Crystal, Case, Theory, Remark, Lattice thermal conductivity at 300 K with defect scattering from force-constant changes only [W m-1 K-1]
4H-SiC, "Mn_Si center, orientation-averaged, quasicubic silicon position in the 4H lattice, net charge -1, 4 unpaired e⁻, defect conc. 1 x 10^20 cm^-3, free-carrier scattering not included", HSE06 (partly with r2SCAN force constants) + T-matrix and Boltzmann transport, "the same calculation in r2SCAN missed its lab check on dopants that give free carriers; the defect's scattering is probably a little low; leaves out scattering by the defect's spin or reorientation; rough, as its electronic state depends on the k-points", 208